{"formula": "Ga4In2PSb4As", "sg": "Pm, #6", "xc": "SevenNet-l3i5 (machine-learned potential)", "v_L (polycrystal) [km/s]": 3.599, "transverse wave speed c_T in a polycrystalline solid [km/s]": 1.947, "Debye temperature from elastic constants [K]": 210.4}
{"formula": "intermetallic Fe2CoNi (110) surface", "sg": "P4/mmm, #123", "case": "4.1 Å thick", "xc": "PBEsol", "max. atomic spin moment m_s [μB]": 2.885}
{"formula": "MoSiC2", "sg": "R3m", "xc": "RPBE", "density of states within about 0.2 eV of the Fermi energy [states/eV per atom]": 0.398, "average band velocity magnitude at E_F [10⁵ m/s]": 3.013}
{"formula": "LaCu2Sn2", "sg": "P4/nmm", "case": "Sb substituting for Sn (5-fold site), 25% Sb", "xc": "LAK", "density of states within about 0.4 eV of the Fermi energy [states/eV per atom]": 0.274}
{"formula": "GeSc2Se2Te2", "sg": "Imm2, #44", "xc": "PBEsol", "cell volume per atom [Å3/atom]": 25}
{"formula": "ordered AlAs0.5Sb0.5 (11-20) surface", "sg": "P3m1, #156", "case": "6.3 Å thick", "xc": "PBE+D3", "remark": "doubtful: it includes the strain energy of another functional's geometry", "surface energy [J/m^2]": 0.7}
{"formula": "Ni2B (dinickel boride)", "sg": "I4/mcm, #140", "case": "Pt-on-Ni substitution, 1/16 substitution", "xc": "PBEsol", "density of states within about 0.4 eV of the Fermi energy [states/eV per atom]": 0.639}
{"formula": "ordered In0.5Ga0.5S", "sg": "P3m1, #156", "case": "2D sheet, 2L", "xc": "r2SCAN+D3(BJ)", "ionisation energy [eV]": 6.5}
{"formula": "intermetallic ThRhAl", "sg": "P31m, #157", "case": "neutral Rh-site vacancy (next to 6 Al and 3 Th), supercell of 27 atoms", "xc": "PBEsol", "density of states within about 0.4 eV of the Fermi energy [states/eV per atom]": 0.703}
{"formula": "ZnF2 (zinc fluoride)", "sg": "P6222, #180", "xc": "r2SCAN", "ρ_calc [g cm⁻³]": 2.532, "mean nearest-neighbour distance [Å]": 1.898, "unit-cell edge length a [Å]": 5.974, "c-axis lattice parameter [Å]": 6.580, "average nearest-neighbor distance around Zn (CN = 4) [Å]": 1.898, "experiment": "ZnF2 (phase not stated): density = 4.95 g/cm³ (tetragonal)"}
{"formula": "La2SrP2Cl2", "sg": "Cc, #9", "case": "neutral La-site vacancy (site 2 of 2), 28-atom cell, chemical potentials of the pure elements", "xc": "PET-OMat-S (machine-learned potential)", "formation energy [eV]": 3.7}
{"formula": "wurtzite aluminum phosphide (11-20) surface", "case": "9.7 Å thick", "xc": "r2SCAN+D3(BJ)", "remark": "doubtful: it includes the strain energy of another functional's geometry", "surface energy [J/m^2]": 1.1}
{"formula": "rhombohedral Sn2K2O3", "xc": "MACE-MPA-0 (machine-learned potential)", "maximum zone-centre vibrational frequency of the computational cell [cm^-1]": 606.4}
{"formula": "Sn3Ge2Si4C3", "sg": "Cm, #8", "xc": "LDA", "calculated electronic band gap [eV]": 0.0}
{"formula": "BaN2 (barium pernitride)", "sg": "C2/c, #15", "case": "C-on-N substitution, 1/16 substitution", "xc": "r2SCAN", "density of states within about 0.4 eV of the Fermi energy [states/eV per atom]": 0.490}
{"formula": "TiV3O8", "sg": "Immm", "case": "(001) surface, 9.8 Å film", "xc": "PBE", "calculated electronic band gap [eV]": 0.0}
{"formula": "ferroelectric orthorhombic zirconia", "case": "neutral Zr-site vacancy, in the oxygen-rich limit, using a cell of 24 atoms", "xc": "PBE", "remark": "doubtful: it includes the strain energy of another functional's geometry", "formation energy [eV]": 5.7}
{"formula": "cobalt nickel boride (CoNiB2)", "sg": "C2/m, #12", "xc": "PBEsol", "unit-cell edge length a [Å]": 7.216, "length of lattice vector b [Å]": 2.865, "c-axis lattice parameter [Å]": 5.966, "ρ_calc [g cm⁻³]": 7.500, "mean nearest-neighbour distance [Å]": 1.931, "conventional unit-cell parameter β [deg]": 90.11}
{"formula": "GeSSe", "sg": "P3m1", "xc": "PET-OMat-S+D3(BJ) (machine-learned potential)", "E_f [eV/atom]": -0.2}
{"formula": "hafnium zirconium tin telluride (Hf3ZrSn4Te16)", "case": "2D sheet", "xc": "PET-OMat-S (machine-learned potential)", "E_f [eV/atom]": -0.5}
{"formula": "bcc iron (111) surface", "case": "4.8 Å thick", "xc": "RPBE", "remark": "doubtful: it includes the strain energy of another functional's geometry", "surface energy [J/m^2]": 2.5, "experiment": "Fe (Im-3m): mean surface energy = 2 J/m² (rounded value)"}
{"formula": "niobium molybdenum selenide (NbMoSe4)", "sg": "Pmma, #51", "xc": "PBE+D3(BJ)", "bulk modulus B_0 [GPa]": 56}
{"formula": "ordered Na0.25Li0.75H", "sg": "Pm-3m, #221", "xc": "PBEsol", "calculated electronic band gap [eV]": 3.2}
{"formula": "lead tin sulfide (Pb3SnS4)", "sg": "P4/mmm, #123", "case": "neutral S-site vacancy (next to 5 Pb and 1 Sn), 32-atom cell, chemical potentials of the pure elements", "xc": "PBEsol", "formation energy [eV]": 2.1}